Computed values

crystal	symmetry	case	theory	E_form [eV per atom]	lab value
KTh2Se6	Immm	-	DFT-r2SCAN	-1.70	-
TiIrP	P63mc	-	DFT-r2SCAN	-0.92	-
Gd2Au2Sn	P42/mnm	-	DFT-r2SCAN	-0.86	-
PCl9	Imm2	-	r2SCAN+D4	-0.55	-
NaIn2F7	C2	-	DFT-r2SCAN	-2.84	-
LiAuF6 (lithium hexafluoroaurate)	P-31c	-	DFT-r2SCAN	-1.63	-
Lu2Co3Si	P63/mmc	-	DFT-r2SCAN	-0.43	-
rock-salt SnS	Fm-3m	-	r2SCAN+rVV10	-0.43	SnS (Pnma): formation enthalpy = -105 kJ/mol
Fe2O2(CO3)	Imm2	-	DFT-PBE	-1.23	-
FeTiO3	Pnc2	-	r2SCAN+U	-2.51	FeTiO3 (ilmenite, R-3): formation enthalpy = -1231.9 kJ/mol, or -2.5537 eV/atom (298.15 K)
AgCoF5	C2/c	-	DFT-r2SCAN	-1.80	-
KB2H7	Pnn2	-	DFT-r2SCAN	-0.28	-
AlSi2O5(OH)	P-1	-	r2SCAN+rVV10	-2.85	formation enthalpy = -5628.8 kJ/mol for Al2Si4O10(OH)2 (pyrophyllite, 298.15 K)
Ni3Be2Ga	P4/mmm	-	DFT-r2SCAN	-0.41	-
Th3Al4	Immm	-	DFT-r2SCAN	-0.42	-
La2Pt2Cd	P4/mbm	-	DFT-r2SCAN	-1.08	-
scheelite-type lutetium orthovanadate	I41/a	-	r2SCAN+rVV10	-3.29	-
MgAu2	Cmmm	-	DFT-r2SCAN	-0.46	-
Ta4Mn2Zn13	P4mm	-	DFT-r2SCAN	-0.03	-
Sc2Sn3I8Br4	P2	-	r2SCAN+rVV10	-1.06	-
KCu4Ge2	R-3m	-	r2SCAN+rVV10	-0.02	-
PbF4	C2/c	-	DFT-PBE	-1.80	PbF4 (I4/mmm): formation enthalpy = -1.952 eV/atom (single crystal, 298 K)
NaTi2VO6	C2/m	-	r2SCAN+U	-2.92	-
PICl6	P1	-	r2SCAN+D4	-0.62	-
KF3	Pnma	-	r2SCAN+rVV10	-1.62	-
LuMn6Al6	Imm2	-	DFT-r2SCAN	-0.30	-
CoO2H (cobalt oxide hydroxide)	C2/m	no spin	r2SCAN+rVV10	-1.29	-
Ba2S3	I41md	-	DFT-r2SCAN	-1.93	-
LiRuIn2	Fm-3m	-	DFT-PBE	-0.14	-
CrCl3 (chromium trichloride)	R-3c	-	DFT-r2SCAN	-1.40	CrCl3 (hexagonal): formation enthalpy = -563.2 kJ/mol (298 K)
antiperovskite Mn3PdN	Pm-3m	-	DFT-r2SCAN	-0.55	-
ordered Cs0.5Rb0.5PdF3	I422	no spin	r2SCAN+rVV10	-2.10	-